With r²SCAN, we obtain for ErAu2In (space group Fm-3m) a DOS within ~0.4 eV of EF of 1.250 states/eV per atom, an electron spin polarization in an energy window around EF of -71.08 % and a maximum spin magnetic moment on a single atom of 2.865 Bohr magnetons.
With CAM-B3LYP, we obtain for a neutral missing O atom (Va_O) in K₂H₂VOF₅ (space group C2/c, monoclinic) (44-atom cell) a theoretical largest energy gap near the Fermi level of 7.018 eV, a theoretical E_LUMO − E_HOMO of 7.018 eV, a cell spin magnetic moment of 8 Bohr magnetons and a maximum spin magnetic moment on a single atom of 1.852 Bohr magnetons.